| Compound | Symmetry | System | Method | Remark | Result |
|---|---|---|---|---|---|
| SnCd2Pb2Se5 | #2 | P-1 order with 60% unlike pairs | MACE-MPA-0 (machine-learned potential) | - | bulk modulus B 43 GPa |
| Ni5CoS8 | #216 | +1.6% uniaxial strain along [110] | DFT (PBEsol) | - | atomic volume 14 A^3/atom |
| HgPb2S2Cl2 | #12 | - | DFT (PBEsol) | - | calculated smallest direct gap 2.226 eV |
| Zn2Hg2SSe3 | P3m1 | +1.6% biaxial strain in the (0001) plane | PET-MAD-S 1.6 (machine-learned potential) | - | atomic volume 26 A^3/atom |
| Nb3NiO8 | Cm | on the lattice of V3NiO8 | DFT-LDA | doubtful: a control may not isolate what it is meant to, or may not be quite as described | largest atomic spin magnetic moment 0.943 μB |
| Co3Mn2Si | #194 | on the lattice of Ti2Co3Si | optB86b-vdW | - | D(E) averaged from about 0.4 eV below to about 0.4 eV above EF 1.176 states/eV per atom; spin polarisation of the electronic states near the Fermi level -27.98 %; largest atomic spin magnetic moment 3.278 μB |
| Rh2Al3 | P-3m1 | - | r2SCAN meta-GGA | - | atomic volume 15 A^3/atom |
| Ti2MnAu9 | P4/mmm | - | DFT (PBEsol) | doubtful | D(E) averaged from about 0.4 eV below to about 0.4 eV above EF 1.049 states/eV per atom |
| TeAsBr | P3m1 | on the lattice of TeAsI | evGW0@r2SCAN | - | calculated band-gap energy 1.8 eV |
| Zn2Ni4RhCoC2 | #139 | - | PET-OMat-S (machine-learned potential) | - | modulus of rigidity (Hill average) 73.20 GPa; E_Hill 195.9 GPa; C11 282.2 GPa; C12 188.8 GPa; C13 117.6 GPa; C33 404.2 GPa |
| C2CuN2Se2 | #12 | at 0.5 GPa | DFT-LDA | - | D(E) averaged from about 0.2 eV below to about 0.2 eV above EF 0.336 states/eV per atom; largest atomic spin magnetic moment 0.000 μB |
| Nb3BaO8 | #12 | - | r2SCAN meta-GGA | - | ΔEf -2.9 eV atom⁻¹ |
| GaZr6N | #148 | on the lattice of Ti6GaN | r2SCAN meta-GGA | - | D(E) averaged from about 0.2 eV below to about 0.2 eV above EF 0.733 states/eV per atom |
| SnLiCl3 | #6 | - | SOGGA | - | transverse elastic wave velocity in the polycrystal 1.352 km/s; θD from elastic constants 150.4 K |
| Sn4Zr5 | #193 | - | PET-MAD-S 1.6 (machine-learned potential) | - | atomic volume 22 A^3/atom |
| C14H24Pb2 | C2/m | - | DFT-LDA | doubtful: it includes the strain energy of another functional's geometry | ΔEf 0.1 eV atom⁻¹ |
| Cu2Pt3 | #166 | - | HSE06 hybrid DFT | - | atomic volume 14 A^3/atom |
| Ni2TiLaGe2 | #164 | +3% biaxial strain in the (0001) plane, other dimensions held | r2SCAN meta-GGA | - | D(E) averaged from about 0.2 eV below to about 0.2 eV above EF 0.662 states/eV per atom; energy relative to the unstrained structure 29.20 meV atom⁻¹; ⟨σ∥⟩ (tension positive) 8.469 GPa |
| Al2GaN2As | I4mm | - | r2SCAN meta-GGA | - | refractive index at 193 nm 1.954; k at 193 nm 2.050 |
| MoBaS3 | #221 | - | DFT (PBEsol) | - | bulk modulus B 98 GPa |
| Zr2HfWN4 | C2/m | - | OFR2 | - | D(E) averaged from about 0.2 eV below to about 0.2 eV above EF 0.205 states/eV per atom |
| LuYIn6 | P4/mmm | - | PET-OMAD-S (machine-learned potential) | - | softest optical mode frequency at q = 0 (negative if unstable) 65.32 cm⁻¹ |
| GeH3Cl | #36 | -1% biaxial strain in the (001) plane | rVV10 | - | calculated smallest direct gap 4.327 eV |
| CsHoSe2 | #166 | - | WC | - | calculated band-gap energy 0.0 eV |
| Cu3Na2O4 | #71 | - | DFT (PBEsol) | - | D(E) averaged from about 0.2 eV below to about 0.2 eV above EF 0.529 states/eV per atom |
| Ti2NbCu3 | Amm2 | - | PET-OMat-S (machine-learned potential) | - | ΔEf 0.1 eV atom⁻¹ |
| C50H48N6S2 | P-1 | - | DFT-LDA | - | calculated smallest direct gap 0.965 eV |
| Ni2Pt2Fe3Mn3 | #99 | - | DFT (PBEsol) | - | total magnetic moment per atom 1.8 Bohr magnetons per atom |
| AlGa3NP3 | #160 | - | DFT (PBEsol) | - | reflectance (589 nm) 30.55 %; refractive index at 589 nm 3.449; k at 589 nm 0.265; refractive index at 193 nm 1.527; k at 193 nm 2.723 |
| ordered TiBr2.5Cl0.5 | #38 | on the lattice of Zr2Br5Cl | rVV10 | doubtful: two programs disagree under rVV10 | total magnetic moment per atom 0.0 Bohr magnetons per atom |
| SnAlPt2Ca | #129 | +2% uniaxial strain along [110], other dimensions held | DFT (PBEsol) | - | D(E) averaged from about 0.2 eV below to about 0.2 eV above EF 0.558 states/eV per atom; energy relative to the unstrained structure 2.406 meV atom⁻¹; uniaxial tensile stress (negative in compression) 1.964 GPa |
| L21 FeCo2Si | - | - | optPBE-vdW | - | atomic volume 11 A^3/atom |